| Formula | Symmetry | System | Method | Remark | Result |
|---|---|---|---|---|---|
| wurtzite Al0.75Sc0.25N with Y on 8.33% of the cation sites | - | (0001) film at +2% biaxial strain, one quasi-random Al32Sc12Y4N48 cell | LDA | not checked against measurements | static permittivity perpendicular to c (at fixed strain) 10.36; static permittivity along c (at fixed strain) 15.91 |
| wurtzite AlN co-doped with Mg (8.33% of cation sites) and Hf (8.33% of cation sites) | - | (0001) film, +2% biaxial strain, one Al40Mg4Hf4N48 SQS | r2SCAN | the same calculation in r2SCAN+rVV10 missed its lab check | optical permittivity perpendicular to c 4.51; optical permittivity along c 4.75 |
| isolated neutral K–Re atom pair | - | head-on approach along the lowest potential curve found, at the stated c.m. energy | scalar-relativistic ωB97M-V | not checked against measurements; lacks spin-orbit coupling, which matters here | distance of closest approach (at 1 eV) 2.365 Å; distance of closest approach (at 3 eV) 2.033 Å; distance of closest approach (at 10 eV) 1.653 Å; distance of closest approach (at 30 eV) 1.379 Å; distance of closest approach (at 100 eV) 1.083 Å |
| Pd5CdAs | P4/mmm | r²SCAN geometry | LAK + Boltzmann transport with a constant mean free path | not checked against measurements | transverse orbital magnetoresistance Δρ/ρ (averaged over three axes, with field times mean free path at 100 T nm) 1.4 %; transverse orbital magnetoresistance Δρ/ρ (averaged over three axes, with field times mean free path at 1000 T nm) 39 %; longitudinal orbital magnetoresistance Δρ/ρ (averaged over three axes, with field times mean free path at 100 T nm) 0.51 %; longitudinal orbital magnetoresistance Δρ/ρ (averaged over three axes, with field times mean free path at 1000 T nm) 11 % |
| gas-phase ion-pair formation e⁻ + MgH(OMe) → MgH⁺ + OCH3⁻ + e⁻ | - | - | CCSD(T)//ωB97X-D3(BJ) | not checked against measurements | thermochemical threshold energy at 0 K 9.65 eV |
| elementary step TaF3* + * → TaF2* + F* on TaSi2(10-12) with Si termination | - | - | rev-vdW-DF2 | this method missed its lab check | activation barrier from the adsorbed reactant 0.51 eV; energy of the transition state relative to the gas-phase reactant -2.58 eV |
| wurtzite AlN with Be on 25% of the cation sites and Sn on 25% of the cation sites | - | stress-free, one quasi-random Al24Be12Sn12N48 cell | HSE06 | - | longitudinal sound speed along c at open circuit 8.67 km/s |
| ligand loss from Ru(acac)(CH3C(O)CHC(CH2)O)* to give Ru(acac)* and CH3C(O)CHC(CH2)O* on Ru(10-11) | - | acac: acetylacetonate | RPBE//rev-vdW-DF2 | this method puts whole depositions too far uphill; close to its periodic image, so may depend on the cell's size | reaction energy (each species adsorbed separately) -0.89 eV |
| unsupported (001) nanosheet comprising 4 cationic layers of t-Hf0.5Zr0.5O2 (P42/nmc) | - | indexed on a 3.6 × 3.6 × 5.2 Å cell, Hf and Zr in alternate planes, in-plane lattice relaxed, with areas as cut, bare | HSE06 on r2SCAN+rVV10 geometries | not checked against measurements | energy of the crystal that it was cut from relative to the bulk monoclinic (P21/c) phase 124.3 meV per cation |
| HfO2 | Pca21 | F_O-V_O complex, most stable geometry for each charge state | HSE06 | the supercell may bias an open shell's anisotropy; not checked against measurements | change in formation energy at a hydrostatic volume change of -1.5% (charge 0) -18 meV; change in formation energy at a hydrostatic volume change of +1.5% (charge 0) 12 meV; change in formation energy at -2% biaxial strain in the (001) plane (charge 0) -55 meV; change in formation energy at +2% biaxial strain in the (001) plane (charge 0) 0 meV; change in formation energy at -1% strain under uniaxial stress along [100] (charge 0) -14 meV; change in formation energy at +1% strain under uniaxial stress along [100] (charge 0) 8 meV |
| dissociation of cyclo[C(CH3)(SiH3)CHCHCHCH]* into cyclo[C(CH3)(SiH2)CHCHCHCH]* and H* on Sc/Si-terminated ScSi(010) (c < a < b setting) | - | - | harmonic transition-state theory on RPBE//rev-vdW-DF2 | the program warned about an electronic state; it probably has a faster way to split | log10 of the forward rate constant in s⁻¹ (200 °C) 10.7; log10 of the forward rate constant in s⁻¹ (300 °C) 11.2; log10 of the forward rate constant in s⁻¹ (400 °C) 11.6; log10 of the backward rate constant in s⁻¹ (300 °C, per site at unit coverages) 8.8; log10 of the reaction probability per collision from the gas (300 °C) -0.7 |
| gaseous SiH3Br | - | name: bromosilane | r2SCAN-D4//ωB97X-D3(BJ) | not checked against measurements; the ion is at best metastable | adiabatic electron affinity 0.18 eV; anion vertical detachment energy 2.08 eV |